{"formula": "LaY2Ni4Zn2", "sg": "C2/m", "xc": "HSE06 hybrid DFT", "near-Fermi-level density of states (DOS, window half-width ≈ 0.4 eV) [states/eV per atom]": 0.489}
{"formula": "RaBiO2I", "sg": "Cmcm", "case": "Te_I center, 1 in every 8 substituted", "xc": "SOGGA", "calculated widest DOS gap near the Fermi level E_F [eV]": 2.069, "calculated energy of the lowest unoccupied state relative to the highest occupied state [eV]": 0.227}
{"formula": "CsPbIrH6", "sg": "P3m1", "case": "neutral Cs vacancy, 72-atom cell", "xc": "r2SCAN+rVV10", "calculated widest DOS gap near the Fermi level E_F [eV]": 1.032, "calculated energy of the lowest unoccupied state relative to the highest occupied state [eV]": 0.305}
{"formula": "Pt2PdNi3", "sg": "P3m1", "case": "(11-20) surface, 8.0 Å film", "xc": "PET-OMat-S (machine-learned potential)", "surface energy per unit area [J m⁻²]": 2.05}